| Crystal | Case | Functional | Remark | out-of-plane electric field E$_z$ inside the film (negative if antiparallel to P) [MV/cm] |
|---|---|---|---|---|
| a shorted capacitor of polar (Pca21) Hf0.5Zr0.5O2 (001) between Mo(110) electrodes | 8 cation planes thick, ordered alloy, bcc Mo strained to fit the film, abrupt single-domain model, polarization counted from cubic fluorite, with 1/6 O added for each outermost cation at its top interface, polarized toward the top interface | LDA on r²SCAN+rVV10 geometries | not checked against measurements | 0.3 |